Simulation summary

Co2MnFeS4 in #82 was studied in HSE06 hybrid DFT, where its calculated E_gap equals 2.28 eV.
ZnIn2SiAs4 in #82 was studied in HSE06 hybrid DFT, where its calculated E_gap equals 1.05 eV.
LaB6H in #123 was studied in r2SCAN meta-GGA, where its calculated E_gap equals 0.00 eV.
LiZr2N3 in Immm was studied in r2SCAN meta-GGA, where its calculated E_gap equals 1.03 eV.